Simulation summary

Q: What does HISS give for perovskite Ti3AlN?
A: The electronic density of states near the Fermi level (within about 0.4 eV) is 0.625 states/eV per atom and the maximum zone-centre phonon frequency ω_max of the modelled cell is 662.0 cm^-1.

Q: What does PBEsol+SOC give for HfScB4 [P6/mmm] (1 + 1 superlattice)?
A: The electronic density of states near the Fermi level (within about 0.4 eV) is 0.217 states/eV per atom.

Task: estimate the BEEF-vdW result for Cd3Ga3Bi3SeS2 [Cm].
Answer: electronic density of states near the Fermi level (within about 0.4 eV) 0.076 states/eV per atom

Q: What does HSE06 give for Pt2Cu3Ni3 [Fmmm]?
A: The electronic density of states near the Fermi level (within about 0.4 eV) is 0.293 states/eV per atom, the spin polarisation near the Fermi level is -28.78 % and the maximum site-projected spin moment is 1.112 μ_B.

Task: estimate the HISS result for rock-salt indium monoarsenide.
Answer: electronic density of states near the Fermi level (within about 0.4 eV) 0.386 states/eV per atom and maximum zone-centre phonon frequency ω_max of the modelled cell 169.5 cm^-1

Q: What does r2SCAN give for InGeSb [P3m1]?
A: The electronic density of states near the Fermi level (within about 0.4 eV) is 0.340 states/eV per atom and the maximum zone-centre phonon frequency ω_max of the modelled cell is 165.4 cm^-1.

Task: estimate the r2SCAN+SOC result for HfNb5C3N3 [P3m1].
Answer: electronic density of states near the Fermi level (within about 0.4 eV) 0.310 states/eV per atom

As measured, FeTe (P4/nmm) has an ordered moment of 2 μB (for Fe, approximate value, slight excess Fe, neutron diffraction).
Q: What does PBEsol give for ferrous telluride (FeTe) [P6_3/mmc]?
A: The electronic density of states near the Fermi level (within about 0.4 eV) is 0.905 states/eV per atom, the spin polarisation near the Fermi level is -19.64 % and the maximum site-projected spin moment is 1.526 μ_B.